Simulation summary

- defect complex of an oxygen vacancy and an added fluorine atom near the a-La₂O₃/a-SiO₂ heterointerface, 2.4 angstroms inside the La₂O₃ (amorphous) from interface 1: r2SCAN meta-GGA (remark: one site in one model; a lower structure may be missing; not checked against measurements) binding energy (positive if bound) relative to interstitial F 5.2 Å into the amorphous La2O3 (Fermi level at the VBM of amorphous La2O3) 0.97 eV, binding energy (positive if bound) relative to interstitial F 5.2 Å into the amorphous La2O3 (Fermi level at mid-gap of amorphous La2O3) 0.97 eV